{"compound": "Mg7Se6Te", "space_group": "R3m", "method": "r²SCAN", "remark": "without LO-TO splitting", "top optical phonon [cm⁻¹]": 336}
{"compound": "ordered GaP0.8Sb0.2", "space_group": "R3m", "system": "6 GPa", "method": "HSE", "computed band gap [eV]": 0.59}